DFT results

crystal & system & functional & remark & ground-state intrinsic atomic orbital (IAO) charge on the boron atom [e] \\
\hline
SiO2 on Si0.75Ge0.25(110) strained to Si & added B atom (bonded to 3 O at 1.35 to 1.36 Å; 4.1 Å into the amorphous SiO2 from the interface) at a Si dangling bond (backed by three O) with B in place of the Si (charge 0; 4.1 Å into the amorphous SiO2 from the interface) in a stack & HSE06 & one small model of the interface & 0.73 \\